Ba2SrH3O3Br3 in No. 146, +2% uniaxial strain along [11-20] / SevenNet-l3i5 (machine-learned potential) / energy difference ΔE with respect to the unstrained lattice: 0.900 meV per atom / tension-positive uniaxial stress: 0.662 GPa
GaPOS3 in No. 1, +2.4% uniaxial strain along [001], other dimensions held / r²SCAN+rVV10 / energy difference ΔE with respect to the unstrained lattice: 1.803 meV per atom / tension-positive uniaxial stress: 1.169 GPa
Mg2AgZn2Hg in No. 12, +0.75% biaxial strain in the (001) plane / r2SCAN meta-GGA (remark: doubtful) / energy difference ΔE with respect to the unstrained lattice: 0.983 meV per atom
ordered ZnS0.5Se0.5 in No. 115, +2.4% biaxial strain in the (001) plane, other dimensions held / LAK / energy difference ΔE with respect to the unstrained lattice: 10.12 meV per atom / half-trace of the in-plane stress tensor (compression negative): 3.101 GPa
GeC in R-3m, -0.5% biaxial strain in the (0001) plane / PBEsol+D3(BJ) / energy difference ΔE with respect to the unstrained lattice: 1.163 meV per atom / half-trace of the in-plane stress tensor (compression negative): -2.411 GPa
Cu2CdGeSe3Te in No. 8, +0.5% uniaxial strain along [010] / vdW-DF3-opt2 / energy difference ΔE with respect to the unstrained lattice: 0.074 meV per atom / tension-positive uniaxial stress: 0.284 GPa
ordered Rb0.5Li0.5GaS2 in No. 82, +2% biaxial strain in the (100) plane / DFT (PBEsol) / energy difference ΔE with respect to the unstrained lattice: 2.951 meV per atom / half-trace of the in-plane stress tensor (compression negative): 0.994 GPa
L12 Pd3Sn, +1% biaxial strain in the (110) plane / vdW-DF3-opt1 / energy difference ΔE with respect to the unstrained lattice: 2.356 meV per atom / half-trace of the in-plane stress tensor (compression negative): 2.526 GPa
Sc2AlN3 in No. 71, +1.2% uniaxial strain along [010] / SevenNet-l3i5 (machine-learned potential) / energy difference ΔE with respect to the unstrained lattice: 1.179 meV per atom / tension-positive uniaxial stress: 2.924 GPa
CsCl-type TiRu, -4.5% uniaxial strain along [111] / SevenNet-l3i5 (machine-learned potential) / energy difference ΔE with respect to the unstrained lattice: 16.51 meV per atom / tension-positive uniaxial stress: -8.265 GPa
Al2GeS in No. 122, -1.5% biaxial strain in the (110) plane, other dimensions held / DFT-LDA / energy difference ΔE with respect to the unstrained lattice: 5.153 meV per atom / half-trace of the in-plane stress tensor (compression negative): -2.678 GPa
MgTe in No. 225, +1.5% biaxial strain in the (001) plane, other dimensions held / r2SCAN meta-GGA / energy difference ΔE with respect to the unstrained lattice: 4.304 meV per atom / half-trace of the in-plane stress tensor (compression negative): 1.683 GPa
Sc2GaN3 in No. 71, +1.2% biaxial strain in the (001) plane / SG4 / energy difference ΔE with respect to the unstrained lattice: 4.230 meV per atom / half-trace of the in-plane stress tensor (compression negative): 5.457 GPa
scheelite-type ScVO4 in I41/a, +0.75% biaxial strain in the (001) plane / DFT (PBEsol) / energy difference ΔE with respect to the unstrained lattice: 1.205 meV per atom / half-trace of the in-plane stress tensor (compression negative): 2.466 GPa
InP, +2.4% uniaxial strain along [110], other dimensions held / r2SCAN meta-GGA / energy difference ΔE with respect to the unstrained lattice: 5.444 meV per atom / tension-positive uniaxial stress: 2.767 GPa
ordered LaW2Si0.5Ge1.5C in No. 107, +1.6% uniaxial strain along [110], other dimensions held / PET-MAD-S 1.6 (machine-learned potential) / energy difference ΔE with respect to the unstrained lattice: 4.757 meV per atom / tension-positive uniaxial stress: 5.616 GPa
Au, -3% uniaxial strain along [001] / DFT (PBEsol) (remark: doubtful: the k-mesh, or the interpolation on it, may be too coarse) / energy difference ΔE with respect to the unstrained lattice: 0.038 meV per atom / tension-positive uniaxial stress: -0.782 GPa
InGa4P3Sb2 in R3m, -1.5% biaxial strain in the (0001) plane / DFT (PBEsol) / energy difference ΔE with respect to the unstrained lattice: 4.959 meV per atom / half-trace of the in-plane stress tensor (compression negative): -2.211 GPa
BeTe in No. 136, -2% uniaxial strain along [110] / SevenNet-l3i5 (machine-learned potential) / energy difference ΔE with respect to the unstrained lattice: 0.899 meV per atom / tension-positive uniaxial stress: -0.575 GPa
YBiO2I2 in No. 99, +2% biaxial strain in the (001) plane / r²SCAN+D3(BJ) / energy difference ΔE with respect to the unstrained lattice: 8.118 meV per atom / half-trace of the in-plane stress tensor (compression negative): 2.631 GPa
Rb2AuH5 in No. 107, +2.4% biaxial strain in the (001) plane / WC / energy difference ΔE with respect to the unstrained lattice: 1.785 meV per atom / half-trace of the in-plane stress tensor (compression negative): 0.617 GPa
LaYBi2 in No. 166, -0.5% biaxial strain in the (10-10) plane / MACE-MPA-0 (machine-learned potential) / energy difference ΔE with respect to the unstrained lattice: 0.465 meV per atom / half-trace of the in-plane stress tensor (compression negative): -0.432 GPa
Nb5Cr in Cmmm, -3.6% biaxial strain in the (010) plane / SevenNet-l3i5 (machine-learned potential) / energy difference ΔE with respect to the unstrained lattice: 23.06 meV per atom / half-trace of the in-plane stress tensor (compression negative): -5.513 GPa
ordered ZnS0.5Se0.25Te0.25 in No. 6, -0.8% uniaxial strain along [100] / r2SCAN meta-GGA / energy difference ΔE with respect to the unstrained lattice: 0.507 meV per atom / tension-positive uniaxial stress: -0.905 GPa